DFT results

crystal & symmetry & case & theory & conduction band minimum below the vacuum level [eV] \\
\hline
anticotunnite Na₂S (001) surface & - & film thickness 12.5 Å & HSE06@PBE & 1.78 \\
Y₂TeO₆ (101̄1) surface & R3̄ & film thickness 19.5 Å & PBE & 3.14 \\